[PET-MAD-S 1.6 (machine-learned potential)] Sc2TaNbN4 (space group P3m1), 3 + 3 superlattice: Voigt–Reuss–Hill shear modulus = 185.7 GPa, E_Hill = 448.0 GPa, Hill-averaged Poisson ratio = 0.206, polycrystalline longitudinal sound velocity = 7.938 km s⁻¹, polycrystalline transverse sound velocity = 4.827 km s⁻¹, Debye temperature (elastic) = 715.3 K
[PET-OMat-S (machine-learned potential)] BaCo3Pb2 (space group P6/mmm): Voigt–Reuss–Hill shear modulus = 37.41 GPa, E_Hill = 92.64 GPa, elastic stiffness c11 = 92.71 GPa, elastic stiffness c12 = 26.94 GPa, elastic stiffness c13 = 43.16 GPa, elastic stiffness c33 = 134.9 GPa